First-principles data

Na2Ag2PuTe4 [C2/m]
functional: r2SCAN+rVV10
PDOS(EF) of silver 4d orbitals per eV per atom of Ag: 0.095
PDOS(EF) of plutonium 6d orbitals per eV per atom of Pu: 0.10
PDOS(EF) of plutonium 5f orbitals per eV per atom of Pu: 1.09
PDOS(EF) of tellurium 5s orbitals per eV per atom of Te: 0.003
PDOS(EF) of tellurium 5p orbitals per eV per atom of Te: 0.32

CoEuOS [P6_3mc]
functional: r2SCAN
E_form: -1.92 eV atom⁻¹

Ca3Sc2Se6O18 [R-3c]
functional: HSE06
theoretical minimum direct band gap: 5.38 eV
theoretical band gap with SOC: 5.38 eV

VCoRuSn [F-43m]
functional: r2SCAN
net magnetization: 0.50 μB/atom

La2O4 [C2/m]
functional: r2SCAN
stiffness matrix element C46: 10.2 GPa

RbAsIF3 [P-1]
functional: r2SCAN
E_hull: 0.0 meV per atom
energy of cohesion: 3.38 eV atom⁻¹
calculated density: 3.85 g/cc
formation energy per atom including spin-orbit coupling: -2.125 eV atom⁻¹

Al2Rh4MgY [P4/mmm]
functional: r2SCAN
EFG Vzz (Y): 1.05 ×10²¹ V/m²
Y quadrupolar asymmetry parameter ηQ: 0.00
EFG Vzz (Mg): 0.13 ×10²¹ V/m²
Mg quadrupolar asymmetry parameter ηQ: 0.00
absolute value of the nuclear quadrupole coupling constant of magnesium: 0.627 MHz
highest Mg NQR frequency: 0.188 MHz

Na2Er2O7B2 [P2_1/c]
functional: r2SCAN
nearest-neighbour bond length d(B–O): 1.35 angstrom
nearest-neighbour bond length d(Er–O): 2.21 angstrom
nearest-neighbour bond length d(Na–O): 2.29 angstrom

ZnAg3Y2 [Pmm2]
functional: r2SCAN
absorption cross section per unit volume of a small sphere in water from 400 to 700 nm: 34 μm²/μm³
absorption cross section per unit volume of a small sphere in water from 700 to 1350 nm: 4.1 μm²/μm³

V4CrFe3O16 [C2]
functional: r2SCAN+U
B0: 151 GPa

C20H23N3O6S2 [P1]
functional: r2SCAN+rVV10
electron DOS effective mass: 9.1 m_e
CB effective density of states at room temperature: 6.9e+20 cm⁻³
energy separation between the two lowest conduction bands: 0.64 eV
hole effective mass mp*: 2.3 m_e
hole DOS effective mass: 4.1 m_e
effective density of states at the valence band edge at room temperature: 2.1e+20 cm⁻³

MnCuF6 [R-3]
functional: HSE06
theoretical bandgap: 3.08 eV

TlAg2NiF8 [P2/m]
functional: r2SCAN+U
effective electron mass m*e (∥ [101]): 5.2 m_e
electron mass parallel to the b-axis: 7.0 m_e

Al3PtY3 [C2/m]
functional: r2SCAN
Bader partial charge averaged over Y sites: 1.58 e
Bader partial charge averaged over Pt sites: -3.35 e
Bader partial charge averaged over Al sites: -0.47 e

K3Bi2NpS6 [C2/m]
functional: r2SCAN+rVV10
E_form: -1.29 eV atom⁻¹

Mn2Sr2OSe2F2 [I4/mmm]
functional: r2SCAN
bulk modulus divided by modulus of rigidity: 1.84
longitudinal sound velocity vL: 4.84 km s⁻¹
shear sound velocity: 2.72 km s⁻¹
Debye-averaged speed of sound: 3.02 km s⁻¹
Debye temp.: 344 K
minimum phonon thermal conductivity: 0.83 W/m·K

perovskite TaSrO2N [I4/mcm]
functional: r2SCAN
stiffness matrix element C11: 327 GPa
stiffness matrix element C12: 100 GPa
stiffness matrix element C13: 115 GPa
stiffness matrix element C33: 482 GPa
stiffness matrix element C44: 128 GPa
stiffness matrix element C66: 144 GPa

Li3NaCs2Sb2 [Pm]
functional: r2SCAN+rVV10
electron DOS effective mass: 0.26 m_e
CB effective density of states at room temperature: 3.3e+18 cm⁻³
energy separation between the two lowest conduction bands: 0.42 eV
hole effective mass mp*: 0.57 m_e
hole DOS effective mass: 1.3 m_e
effective density of states at the valence band edge at room temperature: 3.8e+19 cm⁻³

YbBr3 [R-3]
functional: HSE06
theoretical bandgap: 2.48 eV

Mn7Hf4Ge6 [Im-3m]
functional: r2SCAN
absolute value of the spin moment μS at the Hf site (SOC included): 0.21 Bohr magnetons
net μ_spin (SOC): 12.97 μB per formula unit

Pd2GdGe [Pnma]
functional: r2SCAN
B0: 123 GPa

CrMnCoO4 [P4_122]
functional: r2SCAN+U
Bader partial charge averaged over Co sites: 1.37 e
Bader partial charge averaged over Mn sites: 1.82 e
Bader partial charge averaged over Cr sites: 1.85 e
Bader partial charge averaged over O sites: -1.26 e

AgNO2 [C2]
functional: r2SCAN+rVV10
B0: 46 GPa

tetragonal CrKF3
functional: r2SCAN+U
absolute value of the nuclear quadrupole coupling constant of chromium: 18.7 MHz
highest Cr NQR frequency: 9.42 MHz